Within DFT-PBEsol, Nd2O2Se [P-3m1] (remark: not the ground state) is found to have a largest spin moment on one atom of 2.874 μB.

Within DFT-PBE, Fe6ZnSi [P2/m] (+0.8% uniaxial deformation along [100]) is found to have a longest distance from Zn to its first shell of neighbours of 3.041 Å and a mean transverse strain of -0.159 %.

NaAl2NbO6 [P4mm] was studied in DFT-PBE (remark: doubtful: the gap is so narrow that the bands may be inverted), where its mean electron mass equals 0.46 m_e.

HfVO4 [Pc] was studied in DFT-PBEsol, where its density of states within about 0.4 eV of the Fermi level equals 0.352 states/eV per atom and its spin polarisation near the Fermi level equals 97.43 %.